DFT results

r²SCAN+rVV10 gives the band of the antisymmetric C-H stretch of CH3 bonded to C (4 modes per cell) at the reacting site after the step Ru(dmbd)(CO)3 → Ru(dmbd)(CO)2* + CO* (dmbd = 2,3-dimethylbutadiene) on bare molybdenum (110) substrate (1.1 nm² cell) (remark: such values missed their lab check in r2SCAN+rVV10; the product may have lower forms) an intensity-weighted mean harmonic frequency of 3061 cm^-1, an anharmonic wavenumber ν̃_anh (Morse approximation) of 2933 cm^-1 and a harmonic band position after H → D exchange of 2265 cm^-1.
r²SCAN+rVV10 predicts that the band of the torsion of CH3 bonded to C (mixed with the skeletal bend at N bonded to two C and Hf; skeletal bend at Hf bonded to three N and O; one mode per cell) at the reacting site after the step O-H* + Hf(NEtMe)4 → O-Hf(NEtMe)3* + HNEtMe on Ge(100)-(2×1), with one OH and one H on each dimer, and every OH on the same side of the row (1.3 nm² cell) (remark: the product may have lower forms) has a band position (harmonic approximation) of 334 cm^-1 and a harmonic band position after H → D exchange of 277 cm^-1.
r²SCAN+rVV10 predicts that the band of the antisymmetric deformation of CH3 bonded to Si (mixed with the antisymmetric deformation of CH3 bonded to N; 7 modes per cell) at the reacting site after the step SiMe3(NMe2) → SiMe3* + NMe2* on pristine InP(110) (1.5 nm² cell) (remark: the product may have lower forms) has an intensity-weighted mean harmonic frequency of 1434 cm^-1 and a harmonic band position after H → D exchange of 1034 cm^-1.
r²SCAN+rVV10 predicts that the band of the bend of CH bonded to two C and Ru (mixed with the bend of OH bonded to two Al; the 5th highest in wavenumber of 5 such; 6 modes per cell) at the reacting site after the step O-H* + RuCp2 → O-Ru(C5H5)* + CpH on hydroxylated α-Al2O3(0001) surface with 15.3 bridging OH groups per nm² (1.4 nm² cell) (remark: such values missed their lab check in r2SCAN+rVV10; the product may have lower forms) has an intensity-weighted mean harmonic frequency of 813 cm^-1 and a harmonic band position after H → D exchange of 676 cm^-1.
PBEsol predicts that the band of the skeletal bend at CH bonded to two C and Ru (mixed with the antisymmetric Ru-C stretch of CH bonded to two C and Ru; the 3rd highest in wavenumber of 3 such; 2 modes per cell) at the reacting site after the step Ru(EtCp)2 → C14H17Ru* + H* (Ru(EtCp)2 dissociates at a C-H bond of an ethyl's CH3) on Ir(111), with a quarter layer of O in fcc hollows (2×2) (1.0 nm² cell) (remark: such values missed their lab check in r2SCAN+rVV10; the product may have lower forms) has an intensity-weighted mean harmonic frequency of 583 cm^-1.
r²SCAN+rVV10 predicts that the band of the rock of CH3 bonded to C (the highest in wavenumber of 4 such; one mode per cell) at the reacting site after the step AlMe2(OiPr) → AlMe(OiPr)* + Me* on bare ruthenium (0001) substrate (1.0 nm² cell) (remark: such values missed their lab check in r2SCAN+rVV10; the product may have lower forms) has a band position (harmonic approximation) of 1173 cm^-1.
rev-vdW-DF2 predicts that the band of the rock of CH3 bonded to N (mixed with the antisymmetric N-C stretch of CH3 bonded to N; the 3rd highest in wavenumber of 3 such; 2 modes per cell) at the reacting site after the step Si-H* + Mo(NtBu)2(NMe2)2 → Si-Mo(NtBu)2(NMe2)* + HNMe2 on dimerized Si(100) slab (2×1 reconstruction, one terminal H per dimer atom) (1.2 nm² cell) (remark: the product may have lower forms) has an intensity-weighted mean harmonic frequency of 1032 cm^-1.
RPBE at r²SCAN's lattice predicts that Y incorporated on the Hf sublattice complexed with a H interstitial defect in orthorhombic hafnium(IV) oxide (HfO2) (Pca21) (charge -2, C1 symmetry, local vibrational mode: the highest of 3) has a harmonic frequency calculated in the 96-atom host supercell with one k-point of 1496 cm^-1.
r²SCAN+rVV10 gives a loss peak (mostly the O-H stretch of OH bonded to Ge) in the infrared difference spectrum (after less before, reacting groups only, field normal to the surface, 20 cm-1 line width) of the step Ge-O-H* + HfCl4 → Ge-O-HfCl3* + HCl (earlier: GeCl4 binds at O-H and loses Cl as HCl, then H2O replaces the grafted group's Cl with OH, releasing HCl (three times)) on α-cristobalite SiO2(101) with 4.9 single silanols per nm² (1.6 nm² cell) (remark: such values missed their lab check in r2SCAN+rVV10; the product may have lower forms) a band position (harmonic approximation) of 3801 cm^-1.
rev-vdW-DF2 gives the band of the rock of NH2 bonded to Si (mixed with the antisymmetric Si-N stretch of NH bonded to two Si; 2 modes per cell) at the reacting site before the step N-H* + SiH3(NiPr2) → N-SiH3* + HNiPr2 on β-Si3N4(0001) with 6.0 NH2/nm² and 6.0 NH/nm² (1.5 nm² cell) (remark: such values missed their lab check in r2SCAN+rVV10; less sure, as it couples to atoms that were held) an intensity-weighted mean harmonic frequency of 872 cm^-1.
PBEsol at r²SCAN's lattice predicts that interstitial N in 3C-SiC (F-43m) (3C polytype, charge 0, C2v symmetry, local vibrational mode: the 3rd highest of 4) has a harmonic wavenumber ν̃ of 1010 cm^-1.
r²SCAN+rVV10 predicts that the band of the antisymmetric N-H stretch of weakly hydrogen-bonded NH2 bonded to Ga (one mode per cell) at the reacting site after the step N-H* + HfCl4 → N-HfCl3* + HCl on GaN(10-10) with all Ga on-top sites singly occupied by NH2 and all N on-top sites by H (1.0 nm² cell) (remark: the product may have lower forms) has a band position (harmonic approximation) of 3529 cm^-1 and a harmonic band position after H → D exchange of 2598 cm^-1.
rev-vdW-DF2 gives the band of the antisymmetric La-O stretch of O bonded to Hf and three La (mixed with the Hf-O stretch of OH bonded to Hf and two La; skeletal bend at La bonded to eight O; one mode per cell) at the reacting site after the step O-H* + HfCl4 → O-HfCl3* + HCl on hexagonal La2O3(0001) hydroxylated to 10.0 OH groups per nm² (1.2 nm² cell) (remark: such values missed their lab check in r2SCAN+rVV10; one of several forms of this termination; the product may have lower forms) a band position (harmonic approximation) of 412 cm^-1.
HSE06 at r²SCAN's lattice gives C incorporated on the N sublattice complexed with Li incorporated on the Al sublattice in wurtzite aluminium nitride (P63mc) (charge -2, C3v symmetry, local vibrational mode: the only one, mostly of atoms other than the defect's C and Li, in a phonon gap) (remark: its lab check passed, but had no case like this) a harmonic wavenumber ν̃ of 593 cm^-1.
r2SCAN predicts that In incorporated on the Zn sublattice complexed with Na incorporated on the Zn sublattice in wurtzite zinc monoxide (P63mc) (charge 0, Cs symmetry, local vibrational mode: the only one, in a phonon gap) (remark: its lab check passed, but had no case like this) has a harmonic wavenumber ν̃ of 281 cm^-1.
RPBE predicts that Cl on Se's site next to N on Se's site in 2H-WSe2 (P63/mmc) (2H polytype, at the measured lattice, charge 0, C3v symmetry, local vibrational mode: the 2nd highest of 3) has a harmonic wavenumber ν̃ of 555 cm^-1.